Simulation summary

Task: estimate the HSE06 hybrid DFT result for anti-Ruddlesden-Popper Ba₄Sb₂O.
Answer: computed min. direct gap 1.19 eV

Q: What does DFT (PBE) give for Ba1 Li1 Nb1 S4 (No. 82)?
A: The ρ_calc is 3.15 g/cm3, the ΔE vs. competing phases is 7 meV atom⁻¹ and the E_coh is 4.64 eV/atom.

Q: What does HSE06 hybrid DFT give for C4 Cu1 K3 (No. 55)?
A: The computed min. direct gap is 3.63 eV.

Task: estimate the r2SCAN meta-GGA result for Li13 Pd3 (No. 83).
Answer: ρ_calc 2.71 g/cm3, ΔE vs. competing phases 9 meV atom⁻¹, E_coh 2.25 eV/atom and Fermi-level density of states 0.29 per eV per atom

Task: estimate the r2SCAN+rVV10 result for InCr2VS6 (R-3).
Answer: magnetic moment per atom 0.8 μB per atom

Q: What does HSE06 hybrid DFT give for wurtzite BeTe (P63mc)?
A: The cell volume per atom is 22 A^3/atom.

Q: What does DFT (PBE) give for Ti3 W5 Zr4 (No. 38)?
A: The elastic shear modulus is 34 GPa and the Young modulus is 94 GPa.

Task: estimate the r2SCAN+rVV10 result for Cs1 Fe1 Mg1 S2 Se1 (No. 63).
Answer: cell volume per atom 26 A^3/atom

Task: estimate the r2SCAN+rVV10 result for Pd1 Rb1 Te1 (No. 129).
Answer: cell volume per atom 30 A^3/atom

Task: estimate the r2SCAN meta-GGA result for Co4 S4 Tl1 (No. 87).
Answer: magnetic moment per atom 0.0 μB per atom

Q: What does r2SCAN meta-GGA give for C7 Re2 Sc5 (No. 65)?
A: The ΔEf is -0.6 eV/atom.

Q: What does r2SCAN+U give for Co1 F6 Hf1 (No. 2)?
A: The largest atom-resolved magnetic moment is 2.66 μ_B, the saturation magnetization is 0.30 T and the magnetic energy difference ΔE = E_other − EFM (lowest-energy other order) is 0.0 meV per magnetic atom.